At the r2SCAN + T-matrix and Boltzmann transport level, As on the Al site (As_{Al}) in α-Al2O3 (1×10²⁰ cm⁻³ defects in the -2 charge state, As displaced from the lattice site on relaxation, without phonon–carrier scattering) (remark: this method missed its lab check on dopants that give free carriers) shows a mean inverse phonon lifetime at 2 THz from the defect mass difference alone of 0.26 ns⁻¹, a mean inverse phonon lifetime at 3 THz from the defect mass difference alone of 1.8 ns⁻¹, a mean inverse phonon lifetime at 4 THz from the defect mass difference alone of 9.2 ns⁻¹, a mean inverse phonon lifetime at 6 THz from the defect mass difference alone of 160 ns⁻¹, a mean inverse phonon lifetime at 8 THz from the defect mass difference alone of 88 ns⁻¹ and a mean inverse phonon lifetime at 12 THz from the defect mass difference alone of 40 ns⁻¹.